r²SCAN+D3(BJ) gives monoclinic GaS2Se2Ta (Pm) (remark: doubtful) a directional harmonic mean hole mass ⟨1/m_h*⟩⁻¹ of 0.298 m_0.

mBJ gives tetragonal HfO8Ru2Ti (P4mm) (remark: doubtful) a directional harmonic mean hole mass ⟨1/m_h*⟩⁻¹ of 4.913 m_0.

DFT-PBEsol predicts that monoclinic GeN4SiZn2 (Pc) (+3% isotropic strain within the (010) plane) has a directional harmonic mean hole mass ⟨1/m_h*⟩⁻¹ of 0.643 m_0 and a direction-averaged in-plane stress σ_ip (positive for tension) of 11.02 GPa.

DFT-PBE gives monoclinic BaOSeZn (Pm) (-1.5% isotropic strain within the (001) plane) (remark: doubtful) a directional harmonic mean hole mass ⟨1/m_h*⟩⁻¹ of 0.605 m_0.

DFT-PBE gives orthorhombic MgSe3Zn2 (Pmm2) a directional harmonic mean hole mass ⟨1/m_h*⟩⁻¹ of 0.311 m_0, a G_H of 22.33 GPa and a Hill Young's modulus E_H of 58.61 GPa.

DFT (LDA) gives trigonal bismuth trioxide (P-3m1) a directional harmonic mean hole mass ⟨1/m_h*⟩⁻¹ of 1.048 m_0.

mBJ gives hexagonal ordered GaSe0.5S0.5 (P63mc) (uniaxially strained by +2% along [1-100], zero transverse strain) a directional harmonic mean hole mass ⟨1/m_h*⟩⁻¹ of 0.481 m_0.

DFT-PBEsol gives orthorhombic Hf3O8Sn (Pmm2) (uniaxial strain ε = +1% along [100]) a directional harmonic mean hole mass ⟨1/m_h*⟩⁻¹ of 1.450 m_0.

DFT-PBEsol gives trigonal HgPbS8Zn6 (P3m1) (at the lattice parameters of CdHgZn6S8) a directional harmonic mean hole mass ⟨1/m_h*⟩⁻¹ of 0.485 m_0.

DFT (LDA) gives rhombohedral BiNa2O6Sb (R3) a directional harmonic mean hole mass ⟨1/m_h*⟩⁻¹ of 4.334 m_0.

DFT-PBE predicts that monoclinic Cd4STe7Zn4 (Cm) has a directional harmonic mean hole mass ⟨1/m_h*⟩⁻¹ of 0.156 m_0.

PW91 gives SnGeN2 (Ima2) (+1.5% biaxial strain in the (001) plane) a directional harmonic mean hole mass ⟨1/m_h*⟩⁻¹ of 0.627 m_0, an energy difference ΔE with respect to the unstrained lattice of 4.189 meV atom⁻¹ and a direction-averaged in-plane stress σ_ip (positive for tension) of 2.903 GPa.

DFT-PBEsol predicts that monoclinic HfO4Sn (P21/m) (remark: doubtful) has a directional harmonic mean hole mass ⟨1/m_h*⟩⁻¹ of 2.362 m_0.

DFT-PBEsol predicts that monoclinic F5OPb2 (C2/m) has a directional harmonic mean hole mass ⟨1/m_h*⟩⁻¹ of 1.437 m_0.

DFT-PBEsol predicts that K2TaNbO6 (P4/mmm) (+3% shear strain between [110] and [001]) (remark: doubtful) has a directional harmonic mean hole mass ⟨1/m_h*⟩⁻¹ of 1.453 m_0.

DFT-PBEsol gives monoclinic ordered Sc0.5In0.5N (C2/m) (-1% isotropic strain within the (001) plane) a directional harmonic mean hole mass ⟨1/m_h*⟩⁻¹ of 0.538 m_0, an energy difference ΔE with respect to the unstrained lattice of 2.984 meV atom⁻¹ and a direction-averaged in-plane stress σ_ip (positive for tension) of -3.897 GPa.

DFT (LDA) predicts that rhombohedral Hf2MgO6Zn (R3) (remark: doubtful) has a directional harmonic mean hole mass ⟨1/m_h*⟩⁻¹ of 2.207 m_0.

DFT-r2SCAN gives orthorhombic GaN6Sc5 (Amm2) (-1% isotropic strain within the (001) plane) a directional harmonic mean hole mass ⟨1/m_h*⟩⁻¹ of 0.389 m_0, an energy difference ΔE with respect to the unstrained lattice of 2.319 meV atom⁻¹ and a direction-averaged in-plane stress σ_ip (positive for tension) of -2.624 GPa.

DFT-r2SCAN gives tetragonal AlIn2O6Sc (I4/m) (at 4 GPa) (remark: doubtful) a directional harmonic mean hole mass ⟨1/m_h*⟩⁻¹ of 3.465 m_0.

revTPSS gives tetragonal ordered Ge0.5Si0.5O2 (I-4) (+2.4% isotropic strain within the (110) plane) (remark: doubtful) a directional harmonic mean hole mass ⟨1/m_h*⟩⁻¹ of 4.834 m_0.

DFT-PBEsol predicts that rhombohedral ordered OsGe0.25Si0.75 (R3) (+1.5% isotropic strain within the (11-20) plane) (remark: doubtful) has a directional harmonic mean hole mass ⟨1/m_h*⟩⁻¹ of 0.845 m_0.

DFT-r2SCAN gives tetragonal ordered CuCl0.2Br0.8 (I4/mmm) a directional harmonic mean hole mass ⟨1/m_h*⟩⁻¹ of 0.834 m_0.

GFN1-xTB (tight binding) gives cubic C7Ge (P-43m) (+0.5% isotropic strain within the (001) plane) a directional harmonic mean hole mass ⟨1/m_h*⟩⁻¹ of 0.464 m_0, an energy difference ΔE with respect to the unstrained lattice of 0.850 meV atom⁻¹ and a direction-averaged in-plane stress σ_ip (positive for tension) of 3.798 GPa.

DFT-PBEsol gives monoclinic Al2GaInN4 (Pm) (-2.4% isotropic strain within the (010) plane) a directional harmonic mean hole mass ⟨1/m_h*⟩⁻¹ of 0.624 m_0, an energy difference ΔE with respect to the unstrained lattice of 15.39 meV atom⁻¹ and a direction-averaged in-plane stress σ_ip (positive for tension) of -8.501 GPa.